{"formula": "trigonal Ba2Pt4InSn", "sg": "P-3m1", "xc": "DFT (r2SCAN)", "volume-normalised absorption cross-section of a small spherical particle in water over 400–700 nm [μm²/μm³]": 27, "volume-normalised absorption cross-section of a small spherical particle in water over 700–1350 nm [μm²/μm³]": 5.3}
{"formula": "TiNbMoCo", "sg": "F-43m", "xc": "DFT (r2SCAN)", "volume-normalised absorption cross-section of a small spherical particle in water over 400–700 nm [μm²/μm³]": 7.8, "volume-normalised absorption cross-section of a small spherical particle in water over 700–1350 nm [μm²/μm³]": 3.0}